crystal	symmetry	system	theory	remark	result
Pt2PdTi3	Cmmm	-	r2SCAN meta-GGA	-	AFM–PM transition temperature TN 158 K; Weiss temperature 241 K
ZnEuBaTe3	Cmcm	-	r²SCAN+U	-	Weiss temperature -2.3 K
TlVO(SO4)2	P212121	Cr on V's site, in the growth that favours it most	r²SCAN with HSE06 band edges	-	formation energy E_f of the defect with charge +1 for a Fermi level at the top of the valence band 1.03 eV; formation energy E_f of the defect with charge 0 for a Fermi level at the top of the valence band 1.50 eV
PtCo5Ti6	Immm	-	r2SCAN meta-GGA	-	electric field gradient Vzz at Pt -3.08 ×10²¹ V/m²; Pt quadrupolar asymmetry parameter ηQ 0.43
CrTeS	P3m1	-	r²SCAN+rVV10	-	u_rms of Cr along c at 298 K 0.103 Å; u_rms,⊥c(Cr, 298 K) 0.089 Å; u_rms of Te along c at 298 K 0.100 Å; u_rms,⊥c(Te, 298 K) 0.102 Å; u_rms of S along c at 298 K 0.112 Å; u_rms,⊥c(S, 298 K) 0.087 Å
Fe2Nb2Ta3	I4/mmm	-	r²SCAN + SOC	-	orbital moment of Nb for c-axis magnetisation -0.010 μB; m_orb(Nb) for M ∥ a -0.005 μB
aluminum antimonide	-	antimony-site oxygen	DD-RSH-CAM	further charges may be stable	trap level Et − Ev (-1/+1) 0.73 eV; trap depth Ec − Et (-1/+1) 1.08 eV
Ru3Ti2As2	R3m	hydrogen at an interstitial site	HSE06 hybrid DFT	-	trap level Et − Ev (-1/+1) 0.61 eV; trap depth Ec − Et (-1/+1) 0.28 eV
1L PbI2 in contact with Ti2CCl2	-	-	r²SCAN+rVV10 with HSE06 band edges	this method failed a lab check: a barrier's change between two contacts, against spectra	Schottky barrier Φn 0.63 eV
Pd3CrLa2As4	P-4m2	-	r²SCAN + SOC	-	orbital moment of Cr for c-axis magnetisation -0.020 μB; m_orb(La) for M ∥ a -0.004 μB; m_orb(Cr) for M ∥ a -0.013 μB
CoPd6Au	P4/mmm	-	r2SCAN meta-GGA	-	absolute value of the nuclear quadrupole coupling constant of gold 16.7 MHz; Au NQR frequency ν_NQR (highest line) 8.33 MHz
Au2KSbS4	I222	-	r²SCAN+rVV10	-	electric field gradient Vzz at Au -47.4 ×10²¹ V/m²; Au quadrupolar asymmetry parameter ηQ 0.15
Ge3As2P	C2/m	-	r²SCAN + SOC	The undoped crystal's own electrons and holes change the coefficient by 10 μV/K or more up to 10¹⁸ per cm³ at 600 K and up to 10¹⁹ at 900 K, and the second set's often at heavier doping and lower temperature too. Those values hang on the gap, and on giving electrons and holes the same relaxation time. r2SCAN usually makes a gap too narrow. HSE06 gives these bands a gap of 0.98 eV	300 K thermoelectric power (TEP) without doping 63 μV K⁻¹; 600 K thermoelectric power (TEP) without doping -26 μV K⁻¹
Os2Lu2Si2C	C2/m	189Os nuclear gamma resonance (NGR) spectrum	r2SCAN meta-GGA	-	Mössbauer quadrupole coupling of osmium -11.66 mm/s; electric field gradient Vzz at Os -16.4 ×10²¹ V/m²; Os quadrupolar asymmetry parameter ηQ 0.53
glassy Ta2O5	-	tantalum-site silver, site-mean value, Fermi energy at the valence band edge, chemical potentials from face-centered cubic silver and body-centered cubic tantalum	r2SCAN meta-GGA	the same calculation in HSE06 failed its lab check; a learned potential made the glass	formation energy in charge state -1 13.03 eV; formation energy in charge state -2 14.08 eV; formation energy in charge state -3 15.54 eV; formation energy in charge state -4 17.41 eV
CoPt3	C2/m	-	r2SCAN meta-GGA	-	Co quadrupolar asymmetry parameter ηQ 0.23
Fr3BiF7	Cm	-	r2SCAN meta-GGA	-	enthalpy of formation -2.6 eV/atom
Pt4Pd3V	C2/m	-	r²SCAN + SOC	-	orbital moment μL of V for spins parallel to [−0.07 1 0.11] 0.037 μB; orbital moment μL of V for spins parallel to [1 0.18 0.66] 0.025 μB
a-Sr0.8Al0.2O1.1 in contact with GaN	-	-	r²SCAN with hybrid band edges	a learned potential made the glass; this method missed its lab check	valence band offset (GaN relative to Sr0.8Al0.2O1.1) 0.417 eV
PdNi15Co4	P4/mmm	-	r²SCAN + SOC	-	magnetocrystalline anisotropy coefficient -1.31 MJ/m³; magnetic anisotropy energy (MAE) -0.093 meV per magnetic atom
OsAmSr2O6	P21/c	-	r2SCAN meta-GGA	-	electric field gradient Vzz at Os -5.74 ×10²¹ V/m²; Os quadrupolar asymmetry parameter ηQ 0.71
Al2AuIr2CrTi2	P-4m2	197Au nuclear gamma resonance (NGR) spectrum	r2SCAN meta-GGA	-	QS(Au) 0.28 mm/s; electric field gradient Vzz at Au 2.66 ×10²¹ V/m²; Au quadrupolar asymmetry parameter ηQ 0.00
Ca2GaIrO6	C2/m	-	r2SCAN meta-GGA	-	absolute value of the spin moment μS at the Ir site (SOC included) 0.59 μB
Pnma CaSnO3(100) on Fm-3m PbSe(110)	-	-	r²SCAN+rVV10 with HSE06 band edges	this method missed its lab check	conduction band offset (CaSnO3 relative to PbSe) 0.89 eV
Pt3MnSb8	R-3	-	r2SCAN meta-GGA	-	electric field gradient Vzz at Pt -5.65 ×10²¹ V/m²; Pt quadrupolar asymmetry parameter ηQ 0.47
BiInO3(010) [Pna21] deposited on KMnF3(110) [Pm-3m]	-	-	r²SCAN+rVV10 with HSE06 band edges	-	conduction band offset (BiInO3 relative to KMnF3) -1.65 eV
In6PtGe2O9	Fm-3m	germanium-site aluminum, at the chemical potential limit most favorable to the defect	r²SCAN with HSE06 band edges	further charges may be stable	formation energy with the Fermi level at midgap 0.35 eV
IrZr2Si	Amm2	-	r2SCAN meta-GGA	-	electric field gradient Vzz at Ir 20.5 ×10²¹ V/m²; Ir quadrupolar asymmetry parameter ηQ 0.50; absolute value of the nuclear quadrupole coupling constant of iridium 404 MHz; Ir NQR frequency ν_NQR (highest line) 210 MHz; electric field gradient Vzz at Si -0.41 ×10²¹ V/m²
Cu2Ni9Nb	P4/mmm	-	r²SCAN + SOC	-	magnetocrystalline anisotropy coefficient 0.29 MJ/m³; magnetic anisotropy energy (MAE) 0.061 meV per magnetic atom; μ₀H_K 2.5 T
CoAgF4	P21/c	-	r²SCAN+U shifted to the HSE06 gap	-	α_direct at λ = 589 nm 45 per μm
ZrPtCuSi2	I-4m2	-	r2SCAN meta-GGA	-	electric field gradient Vzz at Si -0.65 ×10²¹ V/m²; Si quadrupolar asymmetry parameter ηQ 0.38
Bi2CaSe4	R-3m	positive charge carriers (holes)	r²SCAN + SOC	The undoped crystal's own electrons and holes change the coefficient by 10 μV/K or more up to 10¹⁸ per cm³ at 600 K and up to 10¹⁹ at 900 K, and the second set's often at heavier doping and lower temperature too. Those values, of which some even have their sign reversed, hang on the gap, and on giving electrons and holes the same relaxation time. r2SCAN usually makes a gap too narrow. HSE06 gives these bands a gap of 0.58 eV	S (300 K, doping 1e+21 cm⁻³) 19 μV K⁻¹